With PET-OMAD-S (machine-learned potential), we obtain for Hf3TiC2N2 (P4mm, No. 99) a lowest Γ-point phonon frequency excluding acoustic modes (imaginary reported as negative) of 102.6 cm⁻¹.
With DFT-LDA, we obtain for the (11-20) face of Cs2FI (R-3m, No. 166) (9.6 Å thick) a valence band maximum below the vacuum level of 5.37 eV.
Calculations on TiSiC2 (P3m1) with RPBE yield a theoretical largest spacing between adjacent energy levels near the Fermi level of 1.142 eV and a theoretical E_LUMO − E_HOMO of 1.142 eV.
Calculations on the (110) face of L10 NiCu (P4/mmm, No. 123) (6.9 Å thick) with DFT-LDA yield a theoretical bandgap energy of 0.00 eV.
With GGA-PBEsol, we obtain for In6AlP3Sb4 (Cm, No. 8) an a of 7.577 Å, a unit cell dimension b of 4.373 Å and a c lattice constant of 25.24 Å.
With DFT-LDA, we obtain for ZnZr2 (I4/mmm, No. 139) a DOS within ~0.4 eV of EF of 0.978 states/eV per atom.
With r²SCAN+rVV10, we obtain for a sheet of InGaS2 (R3m, No. 160) (1 monolayer) a directionally averaged hole effective mass (harmonic mean) of 3.372 m_e.
With WC, we obtain for a neutral niobium monovacancy in LuNbO4 (lutetium niobate) (P2/c, No. 13) (supercell of 24 atoms) a net spin magnetisation per cell of 5 μ_B and a largest local magnetic moment (spin contribution) of 1.092 μ_B.
With r²SCAN+rVV10, we obtain for a sheet of SnGeSe2 (Pmc21, No. 26) (1 monolayer) (remark: doubtful) a conduction band minimum below the vacuum level of 3.64 eV.
Calculations on a neutral silver monovacancy (next to 8 Ag and 5 Cu) in Ag2Cu2Al (I4mm, No. 107) (relative to the pure elements, supercell of 25 atoms) with GGA-PBEsol yield an E_f of 1.13 eV.
Calculations on the (001) face of Nb5Te4 (I4/m, No. 87) (3.6 Å thick) with r²SCAN yield a DOS within ~0.2 eV of EF of 0.517 states/eV per atom.
Calculations on SnSi4C3Ge2 (R3m) with SevenNet-l3i5 (machine-learned potential) (remark: doubtful: it relaxed to a cell whose proportions differ from the given one's by over 8%) yield a mean atomic volume of 15.5 Å^3/atom.
With r²SCAN+D3(BJ), we obtain for a neutral silicon-on-germanium antisite (site 3 of 4) in Ge4SnSiN8 (P1, No. 1) (relative to the pure elements, supercell of 28 atoms) (remark: doubtful: it includes the strain energy of another functional's geometry) an E_f of -2.36 eV.
Calculations on the (110) surface of NaLiO4 (P2/m) (7.6 Å film) with PBE+D3(BJ) (remark: doubtful: it includes the strain energy of another functional's geometry) yield a specific surface energy of 0.37 J/m².
Calculations on MoGeSi (I4mm) with GGA-PBE yield an a of 3.278 Å, a c lattice constant of 8.087 Å, a D_calc of 7.518 g/cm3, a mean nearest-neighbour (NN) spacing of 2.638 Å and a minimum distance between any two atoms of 2.635 Å.
With HSE06@PBE, we obtain for the (010) face of Ag4SeTe (Pc, No. 7) (8.7 Å thick) a theoretical bandgap energy of 1.12 eV.
Calculations on vacancy-ordered double perovskite rubidium hexachloropalladate with HSE yield a theoretical bandgap energy of 2.32 eV.
With GFN1-xTB (tight binding), we obtain for AlGa3As3Sb (Pmm2) a polycrystalline shear modulus in the Voigt-Reuss-Hill approximation of 26.70 GPa, a modulus of elasticity (Hill average) of 69.56 GPa, a highest Γ-point phonon frequency of the simulation cell of 318.8 cm⁻¹, a ΔH_mix relative to Al4As3Sb (Pmm2) and Ga4As3Sb (Pmm2) of -19.81 meV per atom, a Poisson's ratio (Voigt–Reuss–Hill average) of 0.303 and an empirical-model Hv of 4.031 GPa.
With GGA-PBEsol, we obtain for the (100) face of LaNi2B2C (lanthanum nickel borocarbide) (I4/mmm, No. 139) (5.6 Å thick) a theoretical bandgap energy of 0.00 eV.
With DFT-LDA, we obtain for zincblende tin carbide (remark: doubtful: it includes the strain energy of another functional's geometry) a ΔHf of 0.79 eV per atom.
Calculations on Ge4S2SeTe (Cm) with HSE06@PBE yield a theoretical bandgap energy of 0.53 eV.
Calculations on a neutral Li interstitial in rock-salt AgCl (Fm-3m) (32-atom cell, Ag-rich) with r²SCAN+D3(BJ)-ATM yield an E_f of -0.57 eV.
With vdW-DF-C09, we obtain for the (001) face of TiNiGe (Pnma, No. 62) (7.1 Å thick) a work function φ of 3.82 eV.
With r²SCAN, we obtain for the (11-20) face of TaSiC2 (P3m1, No. 156) (4.8 Å thick) a DOS within ~0.2 eV of EF of 0.209 states/eV per atom.